DFT results

DFT-PBEsol run on a single Ag adatom on Rh(110) (remark: the same calculation in r2SCAN+rVV10 missed its lab check on metal adatoms) finished: adsorption energy relative to the free atom (negative = bound) = -3.298 eV
HSE06+D3(BJ)//r²SCAN+rVV10 run on a single Ag adatom on Si(111), with one F on each top Si atom (remark: the same calculation in r2SCAN+rVV10 missed its lab check on metal adatoms; an idealized termination) finished: adsorption energy relative to the free atom (negative = bound) = -0.524 eV
DFT-PBEsol run on isolated Ni(ads) on biaxially strained Pt(111) (ε = −1.5%, compressive) (remark: the same calculation in r2SCAN+rVV10 missed its lab check on metal adatoms) finished: adsorption energy relative to the free atom (negative = bound) = -4.325 eV
DFT-PBEsol run on S monomer on monolayer WS₂ (remark: not checked against measurements) finished: adsorption energy relative to the free atom (negative = bound) = -2.175 eV